DFT results

We ran GFN1-xTB (tight binding) on ordered In₀.₆Al₀.₄P [R3m] (uniaxial strain ∥ [0001]: +2.4%, transverse dimensions constant) and found that its strain energy is 5.327 meV atom⁻¹ and its tension-positive uniaxial stress is 2.858 GPa.

We ran revTPSS on TaIrAl₂ [I-4m2] (uniaxially strained by -2.4% along [110]) (remark: doubtful: it includes the strain energy of another functional's geometry) and found that its strain energy is 7.718 meV atom⁻¹.

When NbWO5 [Amm2] (-2.4% biaxial strain in the (001) plane) is calculated with SevenNet-0 (machine-learned potential), the strain energy is 21.66 meV atom⁻¹ and the half-trace of the in-plane stress tensor (compression negative) is -10.34 GPa.

When MgAg₂In [Fm-3m] (uniaxial strain ∥ [111]: -4.5%, transverse dimensions constant) is calculated with GGA-PBEsol (remark: doubtful), the strain energy is 22.44 meV atom⁻¹.

We ran GGA-PBEsol on Sc2InN3 [Immm] (+2.4% biaxial strain in the (001) plane) and found that its strain energy is 16.98 meV atom⁻¹ and its half-trace of the in-plane stress tensor (compression negative) is 9.640 GPa.

We ran PBE+D3(BJ) on In₄P₂AsSb [P-4m2] (ε_biax = +0.75% in the (001) plane) and found that its strain energy is 0.723 meV atom⁻¹ and its half-trace of the in-plane stress tensor (compression negative) is 0.530 GPa.

We ran PET-OMat-S (machine-learned potential) on RuCoAl₂ [Fm-3m] (uniaxially strained by -0.8% along [111]) and found that its strain energy is 0.767 meV atom⁻¹ and its tension-positive uniaxial stress is -2.452 GPa.

When Co₅Ag₂Cu [P3m1] (ε_biax = -0.75% in the (0001) plane) is calculated with EAM (force field), the strain energy is 1.194 meV atom⁻¹ and the half-trace of the in-plane stress tensor (compression negative) is -2.007 GPa.

We ran PET-OMat-S+D3(BJ) (machine-learned potential) on Zn2SiGeP4 [Pc] (+3.6% biaxial strain in the (010) plane, other dimensions held) and found that its strain energy is 30.04 meV atom⁻¹ and its half-trace of the in-plane stress tensor (compression negative) is 6.383 GPa.

We ran PBE+D3(BJ) on 3R-WS₂ ([1-100], [0001] shear strain component = +1.2%) and found that its strain energy is 0.188 meV atom⁻¹ and its σ_shear is 0.291 GPa.

We ran GGA-PBE on WZ InP (uniaxially strained by -0.8% along [1-100]) and found that its strain energy is 0.439 meV atom⁻¹ and its tension-positive uniaxial stress is -0.660 GPa.

When Ba₂ZnBi₂ [Ibam] (+3% biaxial strain parallel to (010), zero out-of-plane strain) is calculated with PBEsol+D3(BJ), the strain energy is 17.85 meV atom⁻¹ and the half-trace of the in-plane stress tensor (compression negative) is 2.494 GPa.

We ran GGA-PBE on half-Heusler TiPtSn (+3% biaxial strain parallel to (001), zero out-of-plane strain) and found that its strain energy is 29.43 meV atom⁻¹ and its half-trace of the in-plane stress tensor (compression negative) is 7.811 GPa.

When SiO2 [P6222] (-2% biaxial strain in the (11-20) plane) is calculated with PET-MAD-S 1.6 (machine-learned potential), the strain energy is 6.933 meV atom⁻¹ and the half-trace of the in-plane stress tensor (compression negative) is -4.065 GPa.

We ran rev-vdW-DF2 on Ge₂BiSbTe₅ [R3m] (ε_biax = -1.5% in the (0001) plane) and found that its strain energy is 3.661 meV atom⁻¹ and its half-trace of the in-plane stress tensor (compression negative) is -1.196 GPa.

When Ti₃Cu₂Al [Pmmn] (uniaxially strained by +0.8% along [010]) is calculated with EAM (force field) (remark: doubtful: it relaxed to a cell whose proportions differ from the given one's by over 8%), the strain energy is 0.094 meV atom⁻¹ and the tension-positive uniaxial stress is 0.230 GPa.

We ran MACE-MPA-0 (machine-learned potential) on TaNbMo₂P₄ [Amm2] (ε_biax = +1.5% in the (001) plane) and found that its strain energy is 8.472 meV atom⁻¹ and its half-trace of the in-plane stress tensor (compression negative) is 5.935 GPa.

When LiLaPbP₂ [Pmmm] (ε_biax = -2.25% in the (001) plane) is calculated with PET-OMat-S (machine-learned potential), the strain energy is 9.930 meV atom⁻¹ and the half-trace of the in-plane stress tensor (compression negative) is -3.234 GPa.

When rutile HfO₂ (ε_biax = +2% in the (001) plane) is calculated with PET-MAD-S 1.6+D3(BJ) (machine-learned potential), the strain energy is 11.25 meV atom⁻¹ and the half-trace of the in-plane stress tensor (compression negative) is 7.026 GPa.

We ran GGA-PBE on ordered In₀.₅Ga₁.₅O₃ [Cm] (uniaxial strain ∥ [001]: +2.4%, transverse dimensions constant) and found that its strain energy is 5.234 meV atom⁻¹ and its tension-positive uniaxial stress is 6.164 GPa.

We ran GFN1-xTB (tight binding) on Cu [Fm-3m] (-0.8% uniaxial strain along [110]) and found that its strain energy is 0.080 meV atom⁻¹ and its tension-positive uniaxial stress is -0.313 GPa.

We ran MACE-MPA-0 (machine-learned potential) on PdNi6 [R-3] (+1.5% shear strain between [1-100] and [0001]) and found that its strain energy is 0.583 meV atom⁻¹ and its σ_shear is 1.078 GPa.

We ran r²SCAN on Ru4GeSi3 [R3] (-1.5% biaxial strain in the (0001) plane) and found that its strain energy is 8.782 meV atom⁻¹ and its half-trace of the in-plane stress tensor (compression negative) is -7.064 GPa.

We ran CHGNet 0.3.0+D3(BJ) (machine-learned potential) on Cs4HFBr2 [Cmmm] (-3.6% biaxial strain in the (010) plane) and found that its strain energy is 9.230 meV atom⁻¹ and its half-trace of the in-plane stress tensor (compression negative) is -1.228 GPa.

We ran r²SCAN on K₄ZnP₂ [R-3m] ([0001], [1-100] shear strain component = +4.5%) and found that its strain energy is 1.115 meV atom⁻¹ and its σ_shear is 0.236 GPa.

When tetragonal ZrO₂ (ε_biax = +3.6% in the (001) plane) is calculated with rigid-ion Morse (force field) (remark: doubtful), the strain energy is 61.48 meV atom⁻¹ and the half-trace of the in-plane stress tensor (compression negative) is 23.23 GPa.

We ran r2SCAN+D4 on w-BN [P63mc] (+3% uniaxial strain along [11-20]) and found that its strain energy is 14.88 meV atom⁻¹ and its tension-positive uniaxial stress is 26.35 GPa.

When ordered In₀.₇₅Ga₀.₂₅N [C2/m] (ε_biax = +1.6% in the (001) plane) is calculated with PET-MAD-S 1.6 (machine-learned potential), the strain energy is 6.351 meV atom⁻¹ and the half-trace of the in-plane stress tensor (compression negative) is 5.198 GPa.

When Al₂GeSiO₇ [Cm] (ε_biax = -0.5% in the (001) plane) is calculated with rigid-ion Morse (force field), the strain energy is 0.586 meV atom⁻¹ and the half-trace of the in-plane stress tensor (compression negative) is -1.826 GPa.

When cubic Ca₂Ge (ε_biax = +4.5% in the (001) plane) is calculated with GGA-PBE, the strain energy is 31.55 meV atom⁻¹ and the half-trace of the in-plane stress tensor (compression negative) is 3.436 GPa.

When Ga₂AlBN₄ [Pm] (ε_biax = -3% in the (001) plane) is calculated with GGA-PBEsol, the strain energy is 26.34 meV atom⁻¹ and the half-trace of the in-plane stress tensor (compression negative) is -14.92 GPa.

We ran PET-OMAD-S (machine-learned potential) on delta-MoN [P6₃mc] (ε_biax = -1% in the (0001) plane) and found that its strain energy is 3.310 meV atom⁻¹ and its half-trace of the in-plane stress tensor (compression negative) is -5.541 GPa.